r2SCAN+rVV10 run on Mo(110), with half a layer of O in threefold hollows (2×1), etch step *Mo + *OH + HF(g) → *Mo-F + H2O(g) (HF turning OH into H2O; once the site has reacted with 1 HF), cell area 1.12 nm² (remark: not checked against measurements) finished: reactant adsorption energy before reaction (negative means binding) = -0.59 eV, energy of reaction between the separated reactants and the separated products = 0.47 eV, ΔE (separated reactants → separated products, best site) = 0.07 eV, reaction energy to the adsorbed products, referenced to the separated reactants, excluding desorption = -0.39 eV
rev-vdW-DF2//r2SCAN+rVV10 run on otherwise H-passivated Si(001)-2×1 surface, reaction SiH3CH3(g) → SiH2CH3* + H* (dissociative adsorption) at neighbouring atoms of two dimers in one row (bare Si and bare Si), surface supercell of 2.36 nm² (remark: r2SCAN+rVV10 missed its lab check on barriers) finished: activation energy from the adsorbed state = 0.09 eV, saddle-point energy relative to the separated reactants = -0.39 eV, reverse activation barrier E_a(rev) = 2.08 eV, overall reaction barrier, maximum energy rise from any state to a subsequent state = 0.09 eV
ωB97M-V without VV10//ωB97X-D3(BJ) run on gaseous Si(NEt2), name: (diethylamido)silicon finished: permanent electric dipole moment = 2.35 D
optB88-vdW//rev-vdW-DF2 run on scission of a ring bond in cyclo[CCHCHCHCH]*, yielding CHCHCHCHC*, on Ir(211) (remark: the same calculation in rev-vdW-DF2 missed its lab check) finished: energy barrier for the surface reaction from the adsorbed initial state = 1.13 eV
harmonic transition-state theory on rev-vdW-DF2 run on reaction PH* → H* + P* on Ni/Si-terminated NiSi(010) (axes b < a < c) (remark: this method missed its lab check on barriers) finished: lg(k_fwd/s⁻¹) at 200 °C = 12.2, lg(k_fwd/s⁻¹) at 300 °C = 12.3, lg(k_fwd/s⁻¹) at 400 °C = 12.5, log10 of the reverse rate constant in s⁻¹ at 300 °C, per site at unit coverages = 8.2
r2SCAN molecular dynamics run on graphite(0001), one impact of a neutral 66 eV Ar atom, incident along the normal, on a line that passes 0.70 Å from C at the top and 0.72 Å from C at the top, slab at 0 K, depths below the host's highest atom, negative above it (remark: one trajectory, not a mean) finished: depth of the incident particle at 23.8 fs = -0.08 Å, depth of the incident particle at 31.4 fs = 0.54 Å, depth of the incident particle at 135.1 fs = 2.05 Å, depth of the incident particle at 305.7 fs = 1.13 Å, depth of the incident particle at 476.9 fs = -1.19 Å, depth of the incident particle at 681.1 fs = -1.06 Å
RPBE ΔSCF on r2SCAN+rVV10 geometries run on bare TiN(100), C atom (in C5H5Ru; bonded to H, 2 C and Ru; one of 5 alike) of the adsorbed product of the step RuCp2 → Ru(C5H5)* + C5H5*, coverage 0.86 per nm² (remark: not checked against measurements; the product may have lower forms) finished: ΔBE(C 1s) vs. C bonded to H, 2 C and Ru in RuCp2(g) after adding Φ of the adsorbate-free surface = -2.62 eV
CCSD(T)//PBE0-D3(BJ) run on gas-phase reaction AuMe(OH2) → AuMe + H2O finished: BDE_298 = 62.9 kJ/mol
r2SCAN+rVV10 run on Pt_n (n = 6) on O-precovered Ru(0001) (¼ ML O in hcp hollows, 2×2 periodicity) (remark: the slab's magnetism may be an artefact; this method missed its lab check; reactions weren't searched for, so a lower one may exist) finished: ΔE (surface-bond-breaking vs lowest-energy intact configuration) = -0.59 eV
PBEsol at r2SCAN's lattice run on β-Si3N4 [P63/m], vacancy of Si next to interstitial H, charge -3, Cs symmetry, local vibrational mode: the highest of 2 found about its light atoms, mainly a stretch of N-H finished: ω_harm = 3084 cm-1
LDA run on tetragonal ZrO2:Sn (P42/nmc, Sn at 12.5% of cations), relaxed lattice parameters and positions (zero stress), one Zr28Sn4O64 SQS, no configurational averaging (remark: the same calculation in r2SCAN+rVV10 missed its lab check) finished: relative energy with respect to the ferroelectric Pca2_1 phase = 11.9 meV per formula unit
PBE0-D3(BJ) run on gaseous TiCpF3 finished: shortest center-to-ligand Ti-C distance = 2.357 Å, maximum centre–ligand Ti–C bond distance = 2.365 Å, coordination bond length Ti-F, central atom to ligand = 1.769 Å, IAO partial charge of the central Ti atom = 1.65 e, q_Bader(Ti), central atom = 2.29 e
ωB97M(2)//PBE0-D3(BJ) run on gas-phase reaction ZrCpI3 → ZrCpI2 + I (remark: not checked against measurements) finished: BDE_298 = 316.5 kJ/mol
r2SCAN-D4//ωB97X-D3(BJ) run on protolytic ligand substitution of AlCl3(g) with (CH3)3CNH2(g) that produces Al((CH3)3CNH)Cl2(g) and releases HCl(g) finished: enthalpy of reaction at 298 K = 54.4 kJ/mol
PBEsol run on polar orthorhombic (Pca21) Hf0.5Zr0.5O2 with Cd on 6.25% of the cation sites and compensating vacancies on 3.12% of the O sites, stress-free, one quasi-random Hf15Zr15Cd2O62 cell (remark: not checked against measurements) finished: arithmetic mean of the Voigt and Reuss bulk moduli = 202 GPa, Hill average of the shear modulus, μ_H = 93 GPa
RPBE run on threefold-coordinated Ge atom with one dangling bond and three Ge neighbours, near the interface between GeO2 and Ge(001), 0.9 Å into the Ge from interface 1, total charge 0, reaction: Ge-H + H2O → Ge-OH + H2 (remark: one path at one site in one model; the products have a lower arrangement; not checked against measurements) finished: backward barrier = 0.74 eV, reaction energy, ΔE = 1.02 eV
ωB97M-V/SMD//B3LYP-D4 with no outer waters run on reduction half-reaction [Ir(OH)3(H2O)3]⁺ + H⁺ + e⁻ ⇌ [Ir(OH)2(H2O)4]⁺ in aqueous solution (remark: this method missed its lab check; the method's mean absolute error on like measurements is 0.49 V) finished: standard electrode potential relative to the standard hydrogen electrode (SHE) = 1.09 V
optB88-vdW//r2SCAN+rVV10 run on clean Cu(111), MoOF4 adsorbed, supercell area of 0.88 nm² (remark: not checked against measurements) finished: molecular ΔE_ads (negative for binding) = -0.74 eV
PBEsol ΔSCF on r2SCAN geometries run on wurtzite AlN [P63mc, No. 186], C_N-Ge_Al pair, charge 0, atom: Ge with 1 C at 1.85 Å and 3 N at 1.91 to 1.92 Å, part of the defect (remark: such values missed their lab check) finished: Ge 2p binding energy minus that of germanium substituting for aluminum in charge state +1 = -1.23 eV
RPBE run on fluorite-type NiSi2, point defect Sn_Si (remark: not checked against measurements) finished: triply degenerate eigenvalue of the elastic dipole tensor (> 0 for dilatation of the crystal) = 10.4 eV
B2GP-PLYP-D3(BJ)//ωB97X-D3(BJ) run on the gas-phase dissociation SH(OiPr) → SH + OiPr (remark: not checked against measurements) finished: bond dissociation energy D_0 = 2.55 eV
HSE06 on r2SCAN geometries run on amorphous InGaZnO4 of low density (4.75 g/cm³), In atom (bonded to 5 O; 3.87 Å from the defect) at interstitial H (charge +1; as a hydroxyl; nearest metals Zn at 2.4 Å, Ga at 2.5 Å, Zn at 2.7 Å, Zn at 3.3 Å and Zn at 3.3 Å) (remark: such values missed their lab check, which had only other elements; a learned potential made the glass; includes a lasting rearrangement of the glass) finished: C_Q (e²qQ/h) of ¹¹⁵In = -211 MHz
r2SCAN run on c-BN, point defect As_B, defect charge +1, spin magnetic moment 1 μ_B finished: on-site force constant of As along the softest direction = 32.7 eV/Å², middle eigenvalue of the on-site force-constant matrix of As = 47.3 eV/Å², largest eigenvalue of the on-site force-constant matrix of As = 47.3 eV/Å²
PBE0-D3(BJ)//ωB97X-D3(BJ) run on electron-impact cracking of MgBr(OH) gas to MgBr⁺ + OH + 2e⁻ (remark: not checked against measurements) finished: 0 K thermochemical threshold energy = 12.07 eV